DFT results

orthorhombic BaAu<sub>2</sub>InS<sub>4</sub> (space group I222) | r2SCAN+rVV10 | real part of the dielectric function at 633 nm 5.2 | imaginary part of the dielectric constant at a wavelength of 633 nm 1.9
monoclinic C<sub>6</sub>H<sub>6</sub>BrN<sub>5</sub> (space group P2<sub>1</sub>) | r2SCAN+rVV10 | B/G ratio 2.85 | v<sub>l</sub> 3.59 km s⁻¹ | speed of sound (transverse waves) 1.76 km s⁻¹ | average acoustic velocity 1.97 km s⁻¹ | Debye temperature T<sub>D</sub> 264 K | minimal lattice thermal conductivity (k<sub>min</sub>) 0.80 W m-1 K-1
Ba2LaIn2Bi4 (space group C2/m) | r2SCAN+rVV10 | closest In–Bi contact distance 2.94 angstrom | closest La–Bi contact distance 3.33 angstrom | closest Ba–Bi contact distance 3.68 angstrom
cubic InSi<sub>23</sub> (space group Pm-3n) | r2SCAN | In 5s partial density of states at the Fermi level per eV per In atom 0.045 | In 5p partial density of states at the Fermi level per eV per In atom 0.89 | Si 3p partial density of states at the Fermi level per eV per Si atom 0.13
Rb2MgMnBr6 (space group R-3m) | r2SCAN+U+rVV10 | calculated minimum direct band gap 3.69 eV
orthorhombic Rh<sub>3</sub>Zn<sub>2</sub>Ga (space group Cmmm) | r2SCAN | C<sub>44</sub> 111 GPa | C<sub>55</sub> 111 GPa | C<sub>66</sub> 69.9 GPa
KNa2CuBr4 (space group Cmcm) | r2SCAN+rVV10 shifted to the HSE06 gap | direct absorption edge (α = 1 μm⁻¹) 4.01 eV | calculated offset of the absorption onset above the band gap 0.10 eV | direct absorption edge (α = 10 μm⁻¹) 6.07 eV | α at 589 nm (direct transitions only) 0.00 per μm | η<sub>max</sub> of an ideal 0.5 μm thick solar cell (direct transitions only) 0.0 %
SmP5O14 (space group P21/c) | r2SCAN | electron DOS mass m<sub>de</sub> 0.55 m₀ | effective density of states for electrons at T = 300 K 1e+19 per cm³ | energy of the next conduction band above the lowest one 0.42 eV | hole mass 27 m₀ | hole DOS mass m<sub>dh</sub> 13 m₀ | effective density of states at the valence band edge at 300 K 1.1e+21 per cm³